Simulation summary

formula  symmetry  case  method  remark  result
Sn2CdCuO6  R3  -  MACE-MPA-0 (machine-learned potential)  -  single-crystal elastic constant C11 218.3 GPa; single-crystal elastic constant C12 139.9 GPa; single-crystal elastic constant C13 80.27 GPa; single-crystal elastic constant C33 153.4 GPa; single-crystal elastic constant C44 -12.84 GPa
MoWTaP3  P-6m2  -  vdW-DF-cx  -  density of states within about 0.4 eV of the Fermi energy 0.407 states/eV per atom
Mg2TiZrO6  R3  -  PBEsol  doubtful  orientationally averaged effective hole mass (harmonic average) 2.671 m0
MoTaS4  -  2D form, +1.5% biaxial strain in its plane  PBEsol  -  density of states within about 0.2 eV of the Fermi energy 0.420 states/eV per atom